Computed values

compound & symmetry & system & functional & remark & result \\
\hline
trigonal Ta5Mo & P-3m1 & - & r2SCAN & - & c-axis resistivity–mean free path product 7.655 10⁻¹⁶ Ω m² \\
triclinic Li2HgBr2I2 & P1 & - & r2SCAN & - & frequency of the lowest Γ-point optical mode (negative values denote imaginary frequencies) 31.94 1/cm \\
monoclinic Mg2Si2PSbAs2 & C2 & +3% biaxial strain in the (001) plane & r2SCAN & - & mean atomic volume 25 A^3/atom \\
LiSeAsS & Pm & - & PBEsol & - & G_Hill 22.85 GPa; polycrystalline Young's modulus (Hill) 56.59 GPa; polycrystalline Poisson's ratio ν (Hill average) 0.238; longitudinal acoustic velocity (polycrystalline average) 4.044 km s⁻¹; aggregate shear-wave velocity VS 2.369 km s⁻¹ \\
ScGaAl2N4 & P-42m & - & PBEsol & without LO-TO splitting & highest optical phonon frequency at Γ 699 1/cm \\
monoclinic Ti2SnPtSe8 & P2/m & - & r2SCAN+D3(BJ) & - & mean separation ⟨d⟩ between titanium and its 6 closest neighbors 2.574 angstrom \\
orthorhombic YNiB2 & Amm2 & +2.25% uniaxial strain along [100], other dimensions held & PBEsol & without LO-TO splitting & highest optical phonon frequency at Γ 1000 1/cm \\
tetragonal Li2TlI3 & P-4m2 & at 2 GPa & SCAN & - & mean atomic volume 31 A^3/atom \\
trigonal In4Al2PAs5 & P3m1 & - & PBEsol & - & G_Hill 29.90 GPa; polycrystalline Young's modulus (Hill) 77.31 GPa; C11 104.8 GPa; C12 44.87 GPa; C13 33.67 GPa \\
trigonal Hf2PtS2Se4 & P3m1 & - & HSE06 & - & calculated smallest valence-to-conduction band gap at the same k-point 1.748 eV; harmonic mean of the directional hole effective masses 0.725 m_0 \\
tetragonal ordered SrS0.2Se0.8 & I4/mmm & at 4 GPa & r2SCAN+D4 & - & ⟨ε∞⟩ 4.768; direction-averaged n(0) 2.184; signed birefringence (nε − nω) -0.002 \\
rhombohedral GaAl3PSb3 & R3m & - & PBEsol & - & mean atomic volume 27 A^3/atom \\
Sr2InO3Cl & P4/nmm & on the lattice of Ba2InO3Cl & vdW-DF-C09 & - & calculated bandgap 2.0 eV \\
rhombohedral CsK3H4S4 & R3m & - & r2SCAN & - & theoretical density 2.071 g/cm^3; average nearest-neighbour interatomic distance 1.888 angstrom; lattice parameter a 10.29 angstrom; mean separation ⟨d⟩ between potassium and its 3 closest neighbors 2.994 angstrom; mean separation ⟨d⟩ between cesium and its 3 closest neighbors 2.966 angstrom \\
tetragonal Cd2SnSiAs4 & I-42m & - & vdW-DF-cx & - & calculated bandgap 0.0 eV \\
trigonal Sn2GeSe3 & P3m1 & -1.6% biaxial strain in the (11-20) plane & MACE-MPA-0 (machine-learned potential) & - & mean atomic volume 25 A^3/atom \\
chalcopyrite zinc silicon nitride & - & +2% biaxial strain in the (110) plane & mBEEF & - & mean atomic volume 11 A^3/atom \\
tetragonal K2Na2OSe & P4mm & -0.8% biaxial strain in the (100) plane & HSE06 & - & calculated bandgap 2.8 eV \\
monoclinic CdIn2S2Se2 & C2 & - & PET-OMAD-S (machine-learned potential) & - & E_form -0.6 eV per atom \\
monoclinic MgNb2O2F8 & C2/m & - & r2SCAN+D3(BJ) & - & mean atomic volume 16 A^3/atom \\
monoclinic Sr2MnCdO2Se2 & Cm & - & PBEsol & - & harmonic mean of the directional hole effective masses 4.039 m_0; G_Hill 25.04 GPa; polycrystalline Young's modulus (Hill) 65.71 GPa; maximum phonon frequency at Γ (simulation cell) 596.1 1/cm; maximum local spin moment 3.583 μB; polycrystalline Poisson's ratio ν (Hill average) 0.312 \\
hexagonal potassium phosphide & P63/mmc & - & MACE-MPA-0 (machine-learned potential) & - & E_form -0.2 eV per atom \\
orthorhombic Li2TaNbO6 & Imm2 & - & HISS & - & calculated smallest valence-to-conduction band gap at the same k-point 4.937 eV \\
hexagonal NiGaO3 & P63/mmc & +1% biaxial strain in the (11-20) plane & r2SCAN & without LO-TO splitting & highest optical phonon frequency at Γ 763 1/cm \\